| crystal | symmetry | system | method | remark | result |
|---|---|---|---|---|---|
| c-BN | - | C<sub>N</sub>–Mg<sub>B</sub>, in its lowest form at each charge | r2SCAN | not checked against measurements | (0/−) level relative to the valence band maximum 1.08 eV; rate of change with pressure of E<sub>T</sub> − E<sub>V</sub> for the (0/-1) level 5 meV/GPa; linear pressure coefficient of E<sub>CBM</sub> − ε(0/-1) -1 meV/GPa |
| indium phosphide InP | - | P<sub>In</sub>, charge +1, spin 1/2, about C3v symmetry, nucleus: In with 4 P at 2.56 to 2.57 Å, 10.51 Å from the atom with the most spin, mean of 3 alike | r²SCAN on HSE06 geometries | its structure isn't quite that of the measured centre | Voronoi spin population of the atom 0.003 electrons |
| ordered Mg<sub>0.5</sub>Zn<sub>0.5</sub>Se | P-4m2 | Cr<sub>i</sub>, an ordered alloy | r²SCAN+rVV10 | a lower state may be missing | number of singly occupied orbitals in the +3 charge state 3; number of singly occupied orbitals in the +2 charge state 4; number of singly occupied orbitals in the +1 charge state 5; number of singly occupied orbitals in the 0 charge state 4; local magnetic moment on the Cr atom in charge state +3, within its PAW sphere 2.95 μB; local magnetic moment on the Cr atom in charge state +2, within its PAW sphere 3.42 μB |
| aluminum nitride AlN | - | Si<sub>Al</sub>–V<sub>Al</sub>, net spin 2 μB at charge 0 and 1 μB at charge -1 | HISS | such barriers missed their lab check, and real ones can be far lower | Marcus barrier height for hole trapping at the defect with charge -1 0.73 eV |
| monoclinic HfO2 | P21/c | Ba on Hf's site next to a vacancy of O, charge +1, spin 1/2, on the O site with 3 Hf at a mean 2.08 Å, about C1 symmetry, nucleus: Hf with 7 O at 2.01 to 2.27 Å, 4.07 Å from the atom with the most spin | HSE06 | this charge is never the stable one; the isotropic part lacks core polarization | ¹⁷⁷Hf principal hyperfine coupling constant (smallest in magnitude) 2.90 MHz; intermediate-magnitude principal value of the ¹⁷⁷Hf hyperfine tensor 3.08 MHz; largest-magnitude principal value of the ¹⁷⁷Hf hyperfine tensor 6.31 MHz |
| adsorbate-free Al(111) | - | O atom (in O3Ru; bonded to Ru, and to 2 Al of the surface; one of 2 alike) of reacted RuO4 (split into O3Ru (on Al) and O (on Al)), coverage 0.91 per nm² | r²SCAN ΔSCF on r²SCAN+rVV10 geometries | not checked against measurements; other products may be lower | ΔBE(O 1s) vs. O bonded to Ru in RuO<sub>4</sub>(g) (adsorbate-free surface work function Φ added) -4.51 eV; O 1s BE shift, initial-state part (adsorbate-free surface WF added, reference: O bonded to Ru in gas-phase RuO<sub>4</sub>) -2.11 eV; O 1s BE shift due to final-state effects, referenced to O bound to Ru in RuO<sub>4</sub> vapor (WF of the adsorbate-free surface added to the BE) -2.40 eV |
| otherwise H-covered diamond(110) | - | reaction BH3(g) → BH2* + H* (dissociative adsorption) at two bonded surface atoms (bare C and bare C), 1.07 nm² cell | r²SCAN+rVV10 | this method missed its lab check on barriers | surface reaction barrier from the adsorbed reactant, E<sub>act</sub> 0.09 eV; saddle-point energy relative to the separated reactants -1.40 eV; reverse barrier 1.70 eV |
| Ba-alloyed RP Sr<sub>4</sub>Ti<sub>3</sub>O<sub>10</sub> (2 Sr → Ba per 2 f.u.) | - | lowest arrangement found, stress-free, space group Cm, the ideal Ruddlesden-Popper cell's axes a ≤ b | r²SCAN+rVV10 | not checked against measurements | a 3.922 angstrom; cell length b 3.922 angstrom; unit cell parameter c 28.249 angstrom; formula-unit volume 217.31 Å^3; average bond angle at anions shared by neighboring octahedra 178.4 deg |